Calculated properties

formula  method  remark  valence offset (film less substrate) [eV]  conduction offset (film less substrate) [eV]
AgInS₂ (101)/AgInSe₂ (101) stack  r²SCAN+rVV10  not checked against measurements  -0.27  0.18
BaMgF₄ (010)/CaIn₂P₂ (101̄0) stack  r²SCAN+rVV10 with HSE06 band edges  -  -7.60  0.73
La₂SiO₅ (101̄)/LaCuOSe (102) stack  r²SCAN+rVV10 with HSE06 band edges  -  -2.66  0.96
P-4m2 AlInP2(100) [zincblende (110)] on I4/mmm Ba4As2O(001)  r²SCAN+rVV10 with HSE06 band edges  -  -0.48  0.57